Calculated properties

Within r2SCAN, PbAlCa4Ba2 (space group P-1) is found to have a density of 3.442 g/cm³, a mean distance to the nearest neighbour of 3.334 Å, a lattice constant a of 7.237 Å, a lattice constant b of 10.45 Å, a lattice constant c of 10.45 Å and a mean distance from Al to its 9 nearest neighbours of 3.475 Å.
Within r2SCAN, Sn4In4AuAg3 (space group P-43m) is found to have a density of 8.146 g/cm³, a mean distance to the nearest neighbour of 2.883 Å, a lattice constant a of 6.668 Å, a mean distance from Ag to its 8 nearest neighbours of 2.889 Å and a mean distance from Au to its 8 nearest neighbours of 2.882 Å.
TaCaSrBaO6 (space group Cm) was studied in r2SCAN, where its density equals 6.022 g/cm³, its mean distance to the nearest neighbour equals 2.138 Å, its lattice constant a equals 10.27 Å, its lattice constant b equals 5.933 Å, its lattice constant c equals 5.997 Å and its β of the conventional cell equals 125.1 °.
Within r2SCAN, Hf2Co4SiGe3 (space group Amm2) is found to have a density of 10.03 g/cm³, a mean distance to the nearest neighbour of 2.368 Å, a lattice constant a of 5.315 Å, a lattice constant b of 5.313 Å, a lattice constant c of 9.834 Å and a mean distance from Si to its 5 nearest neighbours of 2.240 Å.
Within PBEsol, AlCuCo3 (space group P2/m) is found to have a density of 7.955 g/cm³, a mean distance to the nearest neighbour of 2.418 Å, a lattice constant a of 4.446 Å, a lattice constant b of 2.546 Å, a lattice constant c of 9.994 Å and a β of the conventional cell of 99.40 °.
Within r2SCAN, SrBa2STeSe (space group Pm) is found to have a density of 4.632 g/cm³, a mean distance to the nearest neighbour of 3.243 Å, a lattice constant a of 8.102 Å, a lattice constant b of 4.647 Å, a lattice constant c of 11.44 Å and a β of the conventional cell of 90.44 °.
Mn2Fe4GeGa (space group Amm2) was studied in PBEsol, where its density equals 8.699 g/cm³, its mean distance to the nearest neighbour equals 2.448 Å, its lattice constant a equals 4.087 Å, its lattice constant b equals 5.068 Å, its lattice constant c equals 8.766 Å and its mean distance from Mn to its 12 nearest neighbours equals 2.520 Å.
ZnBa2Sb2 (space group Cmc2_1) was studied in HSE06, where its density equals 5.293 g/cm³, its mean distance to the nearest neighbour equals 3.071 Å, its lattice constant a equals 4.787 Å, its lattice constant b equals 18.02 Å, its lattice constant c equals 8.491 Å and its mean distance from Sb to its 2 nearest neighbours equals 2.893 Å.
GaAlNi2Ca (space group F222) was studied in PBEsol, where its density equals 5.212 g/cm³, its mean distance to the nearest neighbour equals 2.513 Å, its mean distance from Ga to its 4 nearest neighbours equals 2.422 Å and its mean distance from Al to its 4 nearest neighbours equals 2.422 Å.
Within PBEsol, Hg3AgAu3Mg2 (space group Cm) is found to have a density of 13.59 g/cm³, a mean distance to the nearest neighbour of 2.876 Å, a lattice constant a of 9.510 Å, a lattice constant b of 4.084 Å, a lattice constant c of 8.961 Å and a β of the conventional cell of 108.7 °.
Within PBEsol, Cs4Cl3F (space group Pm-3m) is found to have a density of 3.568 g/cm³, a mean distance to the nearest neighbour of 3.368 Å, a lattice constant a of 6.737 Å, a mean distance from F to its 6 nearest neighbours of 3.368 Å and a mean distance from Cl to its 6 nearest neighbours of 3.368 Å.
Within r2SCAN, Ti2Hf7Ni9 (space group Cm) is found to have a density of 11.31 g/cm³, a mean distance to the nearest neighbour of 2.548 Å, a lattice constant a of 7.522 Å, a lattice constant b of 13.65 Å, a lattice constant c of 5.361 Å and a β of the conventional cell of 91.40 °.
Within HSE06+D3, InAlSe5 (space group Cc) is found to have a density of 4.664 g/cm³, a mean distance to the nearest neighbour of 2.416 Å, a lattice constant a of 3.961 Å, a lattice constant b of 15.40 Å, a lattice constant c of 12.54 Å and a β of the conventional cell of 92.73 °.
K2Hf2Br5Cl (space group Amm2) was studied in r2SCAN, where its density equals 4.878 g/cm³, its mean distance to the nearest neighbour equals 2.859 Å, its lattice constant a equals 5.498 Å, its lattice constant b equals 7.992 Å, its lattice constant c equals 13.48 Å and its mean distance from Cl to its 2 nearest neighbours equals 2.623 Å.
Within HSE06, Na4Ba4SeS3F4 (space group I4mm) is found to have a density of 4.019 g/cm³, a mean distance to the nearest neighbour of 2.713 Å, a lattice constant a of 6.138 Å, a lattice constant c of 19.57 Å, a mean distance from Se to its 4 nearest neighbours of 2.856 Å and a mean distance from S to its 4 nearest neighbours of 2.774 Å.
Within PBEsol, La6As3Bi2Sb (space group C2/m) is found to have a density of 6.986 g/cm³, a mean distance to the nearest neighbour of 3.152 Å, a lattice constant a of 14.15 Å, a lattice constant b of 6.320 Å, a lattice constant c of 8.957 Å and a β of the conventional cell of 108.5 °.
ScErP2O8 (space group I-4m2) was studied in PBEsol, where its density equals 4.992 g/cm³, its mean distance to the nearest neighbour equals 1.661 Å, its lattice constant a equals 6.748 Å, its lattice constant c equals 5.876 Å, its mean distance from Sc to its 8 nearest neighbours equals 2.240 Å and its mean distance from Er to its 8 nearest neighbours equals 2.288 Å.
Within HSE06, Cu4Sr3BaO6 (space group P1) is found to have a density of 4.627 g/cm³, a mean distance to the nearest neighbour of 1.971 Å, a lattice constant a of 6.798 Å, a lattice constant b of 6.807 Å, a lattice constant c of 6.760 Å and a mean distance from Ba to its 3 nearest neighbours of 2.543 Å.
Within rVV10, Ge2TeSe (space group P2/m) is found to have a density of 5.250 g/cm³, a mean distance to the nearest neighbour of 2.659 Å, a mean distance from Te to its 3 nearest neighbours of 2.795 Å and a mean distance from Se to its 3 nearest neighbours of 2.626 Å.
Within r2SCAN, CuAl3W10Ti2 (space group Fmm2) is found to have a density of 14.12 g/cm³, a mean distance to the nearest neighbour of 2.545 Å, a lattice constant a of 9.977 Å, a lattice constant b of 9.987 Å, a lattice constant c of 9.816 Å and a mean distance from Al to its 12 nearest neighbours of 2.780 Å.
Mo3CrB4 (space group Cm) was studied in r2SCAN, where its density equals 8.059 g/cm³, its mean distance to the nearest neighbour equals 2.046 Å, its lattice constant a equals 6.200 Å, its lattice constant b equals 6.089 Å, its lattice constant c equals 4.461 Å and its β of the conventional cell equals 110.4 °.
Within r²SCAN+D3(BJ), WTaS4 (space group Pmma) is found to have a density of 7.295 g/cm³, a mean distance to the nearest neighbour of 2.420 Å, a lattice constant a of 12.24 Å, a lattice constant b of 3.250 Å, a lattice constant c of 5.643 Å and a mean distance from W to its 6 nearest neighbours of 2.417 Å.
Within r2SCAN, CoHfGe (space group P-62m) is found to have a density of 11.32 g/cm³, a mean distance to the nearest neighbour of 2.548 Å, a lattice constant a of 6.524 Å, a lattice constant c of 3.703 Å and a mean distance from Co to its 12 nearest neighbours of 2.771 Å.
Cu3ScIn2O6 (space group C2/m) was studied in HSE06, where its density equals 5.777 g/cm³, its mean distance to the nearest neighbour equals 1.918 Å, its lattice constant a equals 5.690 Å, its lattice constant b equals 9.856 Å, its lattice constant c equals 6.058 Å and its β of the conventional cell equals 108.2 °.